CdPbCa2Cl8 (P2/m); r2SCAN+rVV10; mean Bader charge (Ca): 1.61 e; mean Bader charge (Pb): 1.36 e; mean Bader charge (Cd): 1.26 e; mean Bader charge (Cl): -0.73 e
Au3K7O2 (I4/mmm); r2SCAN + SOC; valence spin splitting: 0.00 meV; valence spin splitting coefficient α: 0.00 eV Å; conduction spin splitting: 0.00 meV; conduction spin splitting coefficient α: 0.00 eV Å
Y3Ag2Sn4 (C2/m); r2SCAN; colour CIELAB (L*): 76; colour CIELAB (a*): 0.00; colour CIELAB (b*): 0.00; colour CIELAB (C*): 1
Pt5RuSc6 (Cmmm); r2SCAN; bulk modulus: 152 GPa
Ni6La5 (Cmmm); r2SCAN; mean Bader basin volume (La): 23.8 Å³; mean Bader basin volume (Ni): 20.0 Å³
Zn3AuMg4 (R-3m); r2SCAN; volume: 17.3 Å³/atom
ordered In0.5Ga0.5S (C2/c); r2SCAN+rVV10; bulk over shear modulus: 2.06; longitudinal sound speed: 3.19 km/s; transverse sound speed: 1.73 km/s; mean sound speed: 1.93 km/s; Debye temperature: 200 K; minimum lattice thermal conductivity: 0.45 W/(m K)
YMg8Pd4 (I4/mmm); r2SCAN (remark: metallic, and in good metals electrons carry most of the heat); bulk over shear modulus: 2.32; longitudinal sound speed: 4.94 km/s; transverse sound speed: 2.58 km/s; mean sound speed: 2.89 km/s; Debye temperature: 323 K; minimum lattice thermal conductivity: 0.79 W/(m K)